Computed values

| crystal | symmetry | case | functional | remark | result |
|---|---|---|---|---|---|
| cobalt monosilicide | P2_13 | Zr-on-Co substitution (Zr_Co) | DFT-PBEsol | not checked against measurements; may not be converged with the cell's size; it's magnetic in only some functionals | formation energy above that of the most favorable Zr site, at the Co-rich extreme where the formation energy of a native defect falls to zero 3.99 eV; formation energy above that of the most favorable Zr site, at the Si-rich extreme where the formation energy of a native defect falls to zero 0.00 eV; relative formation energy of Zr (most stable site = 0) at chemical potentials midway between the two limits 1.95 eV |
| scandium trialuminide | Pm-3m | Zr-on-Sc substitution (Zr_Sc) | RPBE | not checked against measurements | formation energy above that of the most favorable Zr site, at the Al-rich extreme where the formation energy of a native defect falls to zero 0.00 eV; formation energy above that of the most favorable Zr site, at the Sc-rich extreme where the formation energy of a native defect falls to zero 0.00 eV; relative formation energy of Zr (most stable site = 0) at chemical potentials midway between the two limits 0.00 eV |